Simulation summary

Sc-Ag-Cu-Cd compound ScAgCuCd (space group F-43m), in the unit cell of ScAgCuIn | r2SCAN+rVV10 | density of states within about 0.2 eV of the Fermi level: 0.585 states/eV per atom | mean Fermi velocity: 5.434 10⁵ m/s
BiSn2SbS5 (space group R3m) | vdW-DF-cx | density of states within about 0.2 eV of the Fermi level: 0.139 states/eV per atom
niobium trialuminide (NbAl3) (space group P4/mmm) | r2SCAN+SOC | density of states within about 0.2 eV of the Fermi level: 0.412 states/eV per atom | mean Fermi velocity: 6.097 10⁵ m/s
Ru-Cu-Al compound Ru2CuAl3 (space group Cmmm), 7.5 GPa | r2SCAN meta-GGA | density of states within about 0.2 eV of the Fermi level: 0.284 states/eV per atom
CuW2CS2 (space group P3m1) | TM | density of states within about 0.2 eV of the Fermi level: 0.446 states/eV per atom
Ta-Co-Zn compound TaCo3Zn2 (space group P4/mmm) | HSEsol (remark: doubtful: the cell isn't fully relaxed) | density of states within about 0.2 eV of the Fermi level: 0.359 states/eV per atom | spin polarisation near the Fermi level: 2.03 % | largest spin moment on one atom: 1.858 μB
YNiB2 (space group Amm2), on the lattice of YNiC2 | LAK | density of states within about 0.2 eV of the Fermi level: 0.599 states/eV per atom | mean Fermi velocity: 2.743 10⁵ m/s
CoAlGe (cobalt aluminum germanide) (space group P4/nmm), under biaxial strain of +1% in the (110) plane | r2SCAN meta-GGA | density of states within about 0.2 eV of the Fermi level: 0.334 states/eV per atom | spin polarisation near the Fermi level: 19.14 % | largest spin moment on one atom: 0.672 μB | energy relative to the unstrained cell: 2.574 meV/atom | mean in-plane stress, positive in tension: 2.845 GPa